Calculated properties

| Crystal | Space group | Case | Theory | Remark | Formation enthalpy [eV] |
|---|---|---|---|---|---|
| Ag₃Zn | Pm-3m | V(Ag)×, supercell of 32 atoms, under silver-rich conditions | revPBE+D3(BJ) | doubtful: it includes the strain energy of another functional's geometry | 1.32 |
| Hf₂SnSiO₈ | I-4m2 | Hf(Sn)×, 48-atom supercell, referenced to the pure elements | r²SCAN | doubtful | -5.43 |